First-principles data

PW91 predicts that a neutral P vacancy in Al2NP in P3m1 (under -2% of biaxial strain in the (0001) plane (on the ordered crystal's own axes), 36-atom cell, from the pure elements) (remark: doubtful: it includes the strain energy of another functional's geometry) has an energy of formation of 0.33 eV.